Computed values

- YSi2TaO8 (space group I-4m2): GGA-PBEsol bulk modulus 216 GPa